Simulation summary

## Si(110), with one H on each top Si atom, reaction Si-H* + PCl3 → Si-Cl* + PHCl2, 1.25 nm² cell
ωB97M-V//r²SCAN+rVV10 results
remark: not checked against measurements
ΔEr for forming the adsorbed products from the non-interacting reactants: -0.95 eV
reaction energy from the separated reactants to the separated products: -0.65 eV
E_des of the gaseous product: 0.30 eV

## interstitial C at the asymmetric 104° grain boundary (2 -3 5)/(-1 0 -1) in MnP-type NiSi, site ranked 18 of 147 from the most stable by a learned potential, 0.79 solute atoms per nm²
RPBE results
remark: not checked against measurements; may depend on the cell's size
segregation energy (segregated site minus most favorable site in bulk NiSi): -0.86 eV

## gas-phase dissociative ionization e⁻ + Ga(allyl)Me → Ga(allyl) + CH3⁺ + 2 e⁻
r²SCAN-D4//ωB97X-D3(BJ) results
remark: not checked against measurements
thermodynamic threshold (T = 0 K): 11.26 eV

## Zr + Pt system (two neutral atoms in free space), lowest-energy electronic solution found, vs. two non-interacting atoms
scalar-relativistic CCSD(T) results
remark: not checked against measurements
interaction energy at a separation of 0.35 Å: 10503.0 eV
interaction energy at a separation of 0.8 Å: 662.1 eV
interaction energy at a separation of 0.9 Å: 395.6 eV
interaction energy at a separation of 1 Å: 238.8 eV

## EtSH adsorbed on Si0.5Ge0.5(100), with OH on each dimer's Si and H on its Ge, on alternate sides of the row, non-dissociative adsorption, θ = 0.82 nm⁻²
HSE06-D3//r²SCAN+rVV10 results
remark: not checked against measurements; one random arrangement of the alloy
adsorption energy (negative if bound): -0.64 eV

## FeSi-type RuSi, Cu in an interstitial position
r²SCAN with HSE06 band edges results
remark: an unsure finite-size correction; a lower state may be missing; spin-orbit coupling matters here, and is left out; less sure for a partly filled d or f shell; this method missed its lab check
(+/0) donor level above the valence band: 0.49 eV
(+/0) donor level below the conduction band: 0.25 eV

## Ga dangling bond (backed by three As) with added OH near the interface of Al2O3 on In0.5Ga0.5As(110), 0.8 Å into In0.5Ga0.5As from interface 2, the lower-side (110) In0.5Ga0.5As–Al2O3 interface
r²SCAN results
remark: one site in one model; shallow levels aren't counted; a lower structure may be missing; the passivant also bonds to other atoms; includes a wider rearrangement of the stack
stable charge from the valence band maximum to the conduction band minimum of In0.5Ga0.5As: 0.00 e

## 4H-SiC(0001), with one H on each top Si atom, reaction Si-H* + MoO2Cl2 → Si-Cl* + MoHO2Cl, 0.98 nm² cell
r²SCAN+rVV10 results
remark: on the hexagonally stacked one of this polytype's two terraces
dTS(Si–Cl) of the bond formed in the reaction: 2.59 Å
dTS(Mo–H) of the bond formed in the reaction: 1.87 Å
dTS(Si–H) of the bond cleaved in the reaction: 1.81 Å
lower limit of the transition-state imaginary frequency: 124 1/cm

## CH2CCHC(CH2)O(ads) → CH2C(O)CHCCH(ads) + H(ads) on the Mo(110) surface
optB88-vdW//rev-vdW-DF2 results
remark: not checked against measurements
reaction energy with each species adsorbed separately: -0.75 eV

## substitutional nitrogen impurity (N_O) in an amorphous oxide of Ga and Zn in the atomic ratio 1:5, site: O, original bonds: O–Ga 1.80 Å, O–Ga 1.82 Å, O–Zn 1.96 Å
HISS results
remark: a learned potential made the glass; not checked against measurements, and a related check on crystals missed; a single hole may be bound too weakly; one site in one model; includes a lasting rearrangement of the glass
(+/0) donor level below the conduction band: 2.33 eV
(+/0) donor level above the valence band: 1.17 eV

## substitutional Ru on one Si site 4.2 Å below the Si-terminated TaSi2(10-12) surface
RPBE on rescaled rev-vdW-DF2 geometries results
remark: the same calculation in rev-vdW-DF2 missed its lab check on pure metals
substitution energy of Ru for Si relative to bulk Ru and bulk Si: 1.56 eV

## interstitial H in non-crystalline Ga2O3, q = -1, hydroxyl site: O coordinated by Ga (1.96 Å), Ga (1.97 Å), Ga (2.33 Å), next O 2.57 Å away from H
r²SCAN results
remark: a learned potential made the glass; this method's wavenumbers just missed their lab check
harmonic O–H stretch wavenumber: 3740 1/cm
d(O–H): 0.966 Å
net Bader charge of H: 0.61 e

## HfO2 on Si(110) with an interfacial SiO2 layer, model's 21 Hf atoms bonded to six O in the amorphous HfO2 in a stack
PBEsol on HSE06 geometries results
remark: atoms' shifts narrowly missed their lab check; one small model of the interface; the frozen core made Hf's shifts 21% too large in test molecules
mean Hf 4f chemical shift (initial state) from the average binding energy in the bulk-like region of the amorphous HfO2: 0.12 eV
initial-state Hf 4f XPS shift (minimum, referenced to the average peak position inside the amorphous HfO2 film): -0.40 eV
max initial-state ΔEB(Hf 4f) relative to the average EB inside the amorphous HfO2: 0.58 eV

## HfI4/Ge(100)-p(2×2), clean surface with buckled dimers, non-dissociative adsorption, θ = 0.78 nm⁻²
r²SCAN+rVV10 results
E_def(surface): 0.63 eV
ΔE_def of the adsorbate: 1.32 eV
ΔE_int of the deformed adsorbate and slab: -3.92 eV
nonlocal correlation contribution to the adsorption energy (dispersion): -0.61 eV
ΔZPE_ads: 0.01 eV
highest harmonic vibrational frequency of the adsorbate: 247 1/cm

## reduced-density amorphous InGaZnO4 (ρ = 5.24 g cm⁻³), Zn atom (neighbours O at 1.95, 1.96, 1.99 and 2.01 Å; nearest metal In at 2.89 Å; 2.93 Å from the defect) at interstitial H (charge +1; as a hydroxyl; nearest metals Ga at 2.4 Å, Zn at 2.5 Å, In at 2.9 Å, Zn at 2.9 Å and Zn at 3.0 Å)
r²SCAN ΔSCF results
remark: not checked against measurements; a learned potential made the glass; includes a lasting rearrangement of the glass; without the cell's charged background, about 0.2 eV higher per unit of positive charge
ΔBE(Zn 2p) relative to the Zn mean in the defect-free film: 0.29 eV

## antipolar Pbca Hf0.5Zr0.5O2 co-doped with 3.12% Ga and 3.12% Sc on the cation sublattice and charge-compensated by 1.56% vacancies on the O sublattice, cell and ions relaxed to zero stress, single Hf15Zr15GaScO63 SQS cell
GGA-PBEsol results
remark: not checked against measurements
energy referenced to the polar Pca21 structure: -10.6 meV per formula unit

## single Mo adatom on the Cu(111) surface alloy with 25 at.% Mg in the outermost layer
GGA-PBEsol results
remark: the same calculation in r2SCAN+rVV10 missed its lab check on metal adatoms; the added element's arrangement is assumed
energy change on adsorbing an isolated atom on the surface (negative if bound): -3.212 eV

## amorphous oxide with a metal composition of In:Ga:Zn = 4:1:1, In atom (bonded to 5 O at 2.08 to 2.21 Å), quenched sample no. 2, free of defects
LAK on r²SCAN geometries results
remark: such values missed their lab check, which had only other elements; a learned potential made the glass; the sign means little, as η is near 1
¹¹⁵In quadrupolar coupling constant C_Q: 188 MHz

## NH2CH2CH2NH2 adsorbed on the Al/Ni-terminated NiAl(110) surface
detailed balance with unit sticking on rev-vdW-DF2 results
remark: this method missed its lab check on binding energies
desorption rate constant at 200 °C, log10(k/s⁻¹): 2.8
desorption rate constant at 300 °C, log10(k/s⁻¹): 5.4
desorption rate constant at 400 °C, log10(k/s⁻¹): 7.2

## gas-phase reaction RhCp(CO)(NCMe) → RhCp(CO) + MeCN, NCMe: acetonitrile
a collision-limit estimate on ωB97M-V//PBE0-D3(BJ) results
remark: not checked against measurements; a ground state's spin is unsure
upper bound on log10(k∞/s⁻¹) at 200 °C: 4.0
upper bound on log10(k∞/s⁻¹) at 300 °C: 6.4
upper bound on log10(k∞/s⁻¹) at 400 °C: 8.1

## amorphous oxide with a metal composition of In:Ga:Zn = 3:1:2, Zn atom (bonded to 4 O; 3.45 Å from the defect) at an O vacancy holding one H (charge +1; as H on metal; the missing O was bonded to 2 In and 1 Ga; nearest metals Ga at 1.8 Å, In at 2.2 Å, In at 2.4 Å, Ga at 3.4 Å and Zn at 3.5 Å)
HSE06 on r²SCAN geometries results
remark: such values missed their lab check; a learned potential made the glass
⁶⁷Zn quadrupole coupling constant (C_Q): 11.2 MHz

## Ru5Si3 (space group #55), r2SCAN-optimized geometry with lattice parameters c < a < b
LAK results
Fermi velocity averaged over the Fermi surface: 3.10 ×10⁵ m/s

## wurtzite GaN (space group #186), Mg dopant on a Ga site complexed with a Ga vacancy, charge -1, spin 3/2, about C1 symmetry, nucleus: Ga with 4 N at 1.89 to 1.97 Å, 1.89 Å from the atom with the most spin
r²SCAN on HSE06 geometries results
⁶⁹Ga nuclear quadrupole coupling eQV_zz/h: 14.5 MHz
site spin magnetisation (Voronoi-cell integration): -0.005 electrons

## a-Al2O3/ZnO(11-20), Al atom (bonded to 4 O at 1.77 to 1.79 Å; 0.8 Å into the amorphous Al2O3 from the interface) in a stack
HSE06 ΔSCF results
remark: atoms' shifts narrowly missed their lab check; one small model of the interface; the frozen core made Al's shifts 12% off in test molecules
Al 2p XPS peak shift towards higher binding energy from the average position inside the amorphous Al2O3: -0.08 eV

## Heusler Ni2ZrGa (space group Fm-3m), r2SCAN structure
GGA-PBEsol results
remark: the lattice has imaginary phonons at 295 K in one or more functionals
Fermi velocity averaged over the Fermi surface: 3.57 ×10⁵ m/s

## O_i in a-In-Ga-Zn-O (In:Ga:Zn = 5:1:3), at a site where it rests at charge 0 as a peroxide ion, with O bonded to Zn at 2.02 Å, Zn at 2.10 Å, In at 2.23 Å, and O bonded to Zn at 2.00 Å, In at 2.31 Å
HSE results
remark: a learned potential made the glass; not checked against measurements, and a related check on crystals missed; one site in one model
(0/2-) transition level above the valence band: 1.25 eV

## surface of dried amorphous SiO2, with exposed Si atoms under strain and 1.4 free OH per square nanometre, surface Si atom (bonded to 3 O, and to C of the adsorbate; 1.4 Å below the adsorbate-free surface's top heavy atom) beside reacted AlMe3 (split into C2H6Al (on O) and CH3 (on Si)), adsorption density 0.69 nm⁻²
r²SCAN+rVV10 results
remark: one small patch, and a learned potential made the glass; the surface is metastable, as it has a lower form; other products may be lower
smallest bond length d(Si–O): 1.61 Å
longest Si–O bond: 1.72 Å
d(Si–C_ads): 1.84 Å

## surface reaction CH2NC(a) → CH2(a) + CN(a) over Si-terminated IrSi(011) (axes b < a < c)
r²SCAN+rVV10//rev-vdW-DF2 results
remark: not checked against measurements
reaction energy with each species adsorbed separately: 0.05 eV

## CH2CH2CHC(ads) → CHCH2CHC(ads) + H(ads) on the Ru(0001) surface
harmonic transition-state theory on r²SCAN+rVV10//rev-vdW-DF2 results
remark: the same calculation in rev-vdW-DF2 missed its lab check on barriers
200 °C forward rate constant, log10(k/s⁻¹): 10.2
300 °C forward rate constant, log10(k/s⁻¹): 10.7
400 °C forward rate constant, log10(k/s⁻¹): 11.1
log10 of the site-normalized backward rate constant in s⁻¹ at unit coverages, 300 °C: 6.2

## clean m-HfO2(-111), surface Hf atom (bonded to 6 O, and to Cl of the adsorbate; 0.9 Å below the adsorbate-free surface's top heavy atom) beside the adsorbed product of the step SiMe3Cl → SiMe3* + Cl*, adsorption density 0.76 nm⁻²
PBEsol ΔSCF on r²SCAN+rVV10 geometries results
remark: its lab check passed, but had no case like this; its calibration, in a metal, may not carry over; the product may have lower forms; less sure for a transition metal in a compound
Hf 4f7/2 core-level binding energy (CLBE, from the surface's pre-adsorption vacuum level, aligned to one measured peak): 21.39 eV

## alpha-SnO (space group #129), Li dopant on a Sn site
DD-RSH-CAM + a hydrogenic model with r²SCAN's band mass results
remark: an unsure finite-size correction; the host's gap may be too wide; this method missed its lab check
(0/-) acceptor level above the valence band: 0.11 eV
(0/-) acceptor level below the conduction band: 0.39 eV

## borophosphosilicate glass with three B and two P to 14 Si (modelled as Si28B6P4O75), one CH4 molecule, at one cell's lowest site, centred 2.91 Å from the nearest atom of the undisturbed glass, closest contact H to O 2.40 Å, at rest
r²SCAN+rVV10 results
remark: the glass is a bond-switching model
highest harmonic eigenfrequency of the guest with the glass immobilised: 3170 1/cm
2nd highest harmonic frequency of the guest (host atoms fixed): 3140 1/cm
3rd highest harmonic frequency of the guest (host atoms fixed): 3120 1/cm
4th highest harmonic normal-mode frequency of the gas species with the glass network fixed: 3010 1/cm
5th highest harmonic normal-mode frequency of the gas species with the glass network fixed: 1550 1/cm
6th highest harmonic normal-mode frequency of the gas species with the glass network fixed: 1540 1/cm